Simulation summary

With MACE-MPA-0 (machine-learned potential), we obtain for Cu2ZnHfO4 in P-3m1 (remark: without LO-TO splitting) a highest zone-center phonon frequency of 689 cm-1.
With PBE, we obtain for ordered TiGa0.5Al0.5 in P4/mmm ((001) in-plane biaxial strain of +1.5%) (remark: without LO-TO splitting) a highest zone-center phonon frequency of 296 cm-1.